First-principles data

A C atom (bonded to 2 H and 2 C, and to Ru of the surface) of intact adsorbed 3-hexyne on clean Ru(0001) (at a coverage of 0.99/nm²) was studied in r2SCAN ΔSCF on r2SCAN+rVV10 geometries (remark: not checked against measurements), where its core-level C 1s binding-energy shift (relative to C bonded to 2 H and 2 C in gaseous hexyne, after adding the adsorbate-free surface's work function) equals -1.39 eV, its initial-state part of the C 1s shift (relative to C bonded to 2 H and 2 C in gaseous hexyne, after adding the adsorbate-free surface's work function) equals 1.52 eV and its final-state (screening) part of the C 1s shift (relative to C bonded to 2 H and 2 C in gaseous hexyne, after adding the adsorbate-free surface's work function) equals -2.91 eV.

Within r²SCAN, an O atom (bonded to 2 In, 1 Ga and 1 Zn; 2.78 Å from the defect) at interstitial H (charge -1; as a hydroxyl; nearest metals In at 2.7 Å, In at 2.7 Å, In at 3.0 Å, In at 3.3 Å and In at 3.5 Å) in amorphous indium gallium zinc oxide with an atomic ratio of In:Ga:Zn = 3:1:1 (remark: not checked against measurements; a learned potential made the glass; it may ionize in a larger cell; metals trap two of the electrons, and in HSE06 such forms are almost never as stable as charge +1; without the cell's charged background, about 0.2 eV higher per unit of positive charge; with the core hole its sign may differ) is found to have an O 1s binding energy shift in the initial-state approximation, relative to the O mean in the pristine film of 0.00 eV and a ΔE_B(O 1s, initial state) with respect to the same site in the defect-free cell of -0.03 eV.

A Zn atom (bonded to 4 O; 2.87 Å from the defect) at interstitial H (charge -1; as H on metal; nearest metals Zn at 1.6 Å, Zn at 1.9 Å, In at 2.7 Å, Zn at 2.9 Å and Zn at 2.9 Å) in a-InZnO (In:Zn = 1:3) was studied in LAK on r2SCAN geometries (remark: such values missed their lab check; a learned potential made the glass; usually not the lowest form at this charge; includes a lasting rearrangement of the glass), where its ⁶⁷Zn NMR quadrupolar coupling parameter C_Q equals 19.2 MHz.

Li(Si) in ordered Ge0.25Si0.75 (P-4m2, no. 115) (ordered alloy, host site 2g (neighbors: 2 × Si, 2 × Ge, ⟨d⟩ = 2.38 Å), μ_i = μ_i(pure element)) was studied in r2SCAN with HSE06 band edges (remark: not checked against measurements), where its defect formation energy E^f for a mid-gap Fermi level equals 2.67 eV and its most stable charge state with the Fermi level at midgap equals 0.00 e.

Within optB88-vdW//rev-vdW-DF2, the reaction Ir(MeCp)(chd)* → Ir(cyclo[CH2CHCHCHCHCH])(MeCp)* + H* on Ir(111) precovered with 5.6 NH per nm² (1.61 nm² cell, chd: 1,3-cyclohexadiene) (remark: the same calculation in rev-vdW-DF2 missed its lab check on clean surfaces' barriers; the layer has a lower arrangement that the search missed; the search may have missed a lower arrangement of the layer) is found to have an E_a from the adsorbed reactant of 1.37 eV and an E_a,app (from the gas-phase reactant) of 0.17 eV.

Interstitial C in monoclinic As2Se3 (P21/c) was studied in r2SCAN+rVV10 (remark: the spin is unsure; a lower state may be missing), where its no. of unpaired electrons for defect charge +2 equals 0.0, its no. of unpaired electrons for defect charge 0 equals 0.0, its no. of unpaired electrons for defect charge -1 equals 1, its no. of unpaired electrons for defect charge -2 equals 0.0 and its local magnetic moment on the C atom in charge state -1, within its PAW sphere equals 0.22 μ_B.

Pt(i) in α-quartz SiO2 (defect charge -1, electron spin 1/2, point symmetry ~C1) was studied in HSE06 (remark: this charge is never the stable one), where its total spin-up minus spin-down population of the O atoms equals 0.38 electrons, its total spin-up minus spin-down population of the Pt atoms equals 0.54 electrons and its total spin-up minus spin-down population of the Si atoms equals 0.07 electrons.

Within optB88-vdW//rev-vdW-DF2, surface decomposition of MoI4* to MoI3* + I* on the Si termination of tetragonal-phase MoSi2(112) (remark: the same calculation in rev-vdW-DF2 missed its lab check; it probably has a faster way to split; no saddle, as the path falls straight to the products; further bonds break past the saddle) is found to have a maximum energy along the proposed reaction path, relative to the adsorbed reactant of 0.00 eV and a top of the proposed energy profile, with the gas-phase reactant as the zero of energy of -3.39 eV.

Bis(ethylcyclopentadienyl)ruthenium adsorbed on a full inhibitor layer of CF3COOH (bound by CF3COOH + NH2* → C2O2F3* + NH3; 3.4 per nm²), less one molecule per cell, on amorphous Si3N4 film surface with NH2 and NH site densities of 4.3 and 4.3 nm⁻², respectively (A = 1.16 nm² per cell) was studied in r2SCAN+rVV10 (remark: one patch of a glass that a learned potential made; the slab has a lower form), where its shortest H–H distance between the molecule and the surface equals 2.16 Å, its h(Ru) of the precursor above the uppermost heavy atom of the unperturbed layer equals -0.2 Å and its sum of the Bader net atomic charges over the adsorbed molecule equals 0.06 e.

Within PBEsol, GaN (wurtzite), Zn content 6.25% and Mo content 2.08% of cation sites (fully relaxed, single Ga44Zn3MoN48 SQS) (remark: the same calculation in r2SCAN+rVV10 missed its lab check) is found to have a high-frequency relative permittivity ε_∞ perpendicular to c of 6.23 and an electronic dielectric constant along [0001] of 6.54.

the splitting of the Si(OH)2-Si bond by HF at a (100)-type edge atom of a water-solvated ten-atom silicon cage with dangling bonds saturated by hydrogen (3 additional explicit H₂O, etchant at 1 mol L⁻¹, associative reaction path) was studied in ωB97M-V/SMD//B3LYP-D4 (remark: this method missed its lab check), where its G_rel of the reactant complex (RC) at 25 °C, with the infinitely separated reactants set to zero equals 14.1 kJ/mol, its relative Gibbs free energy of TS1 (Si-F bond forming and 2 H transfers, 25 °C, separated reactants set to zero) equals 55.3 kJ/mol, its Gibbs energy change from the separated reactants to the first intermediate (adduct) at 25 °C equals 53.5 kJ/mol, its Gibbs free energy change at 25 °C from the separated reactants to the second intermediate, with the bond broken and a new group bonded to the central atom equals 43.0 kJ/mol, its Gibbs free energy of TS3 (2 H transfers) relative to the separated reactants at 25 °C equals 47.4 kJ/mol and its relative free energy of the product complex (PC) at 25 °C, with the sum of the isolated reactants set to zero equals -92.0 kJ/mol.

Within ωB97M-V//ωB97X-D3(BJ), the gas-phase dissociation LaI2(OH)⁺ (rearranged) → LaI2⁺ + OH (remark: not checked against measurements) is found to have a D(0 K) of 3.26 eV.

Within r²SCAN, N(i) in 4H-SiC (P6_3mc, no. 186) (4H polytype, charge -1, atom: C with 1 N at 1.43 Å and 3 Si at 1.84 Å, 1.4 Å from the defect) is found to have a C Bader charge q (ground state) of -1.65 e and a defect-induced change in the Bader charge on carbon of 1.08 e.

Within transition-state theory on r2SCAN+rVV10, the reaction C6H13* + H2 → C6H14 + H* at a full inhibitor layer of hexanethiol (bound by HexSH → C6H13* + S* + ½ H2; 2.6 per nm²) on bare Mo(110) (1.54 nm² cell, gas at 10 Pa) (remark: this method missed its lab check on layers' densities and losses) is found to have an Arrhenius parameter E_a for the rate constant from the adsorbed state at 250 °C of 0.13 eV, a log10 of the first-order pre-exponential factor for reaction of the adsorbed species in s⁻¹ at 250 °C of 10.1, a log10 of the rate constant from the adsorbed state in s⁻¹ at 250 °C of 8.8, a log10 k_r (reverse reaction, k_r in s⁻¹) at 250 °C of 4.1, an Arrhenius activation energy for desorption of the gaseous product at 250 °C of 0.58 eV and a log10 of the attempt frequency for desorption of the volatile product in s⁻¹ at 250 °C of 16.3.

Within r2SCAN+rVV10 on rev-vdW-DF2 geometries, one Li atom on free-standing monolayer 1H-TaS2 with one Ta vacancy (remark: not checked against measurements; noisy, as this method makes the sheet falsely magnetic) is found to have a cross-layer diffusion barrier from the global-minimum site of 0.57 eV.

The F(i)–Al(Ga) center in wurtzite GaN (most stable geometry for each charge state) was studied in DD-r2SCAN (remark: not checked against measurements), where its P_min (q = +1, E_F at VBM), lowest principal value of the elastic dipole tensor P_ij (P > 0 for expansion) equals 7.5 eV, its middle eigenvalue of the elastic dipole tensor, charge state +1, E_F at the valence band maximum (positive for lattice expansion) equals 9.2 eV and its highest elastic dipole principal value for the defect with charge +1, Fermi level at the top of the valence band (expansion positive) equals 18.8 eV.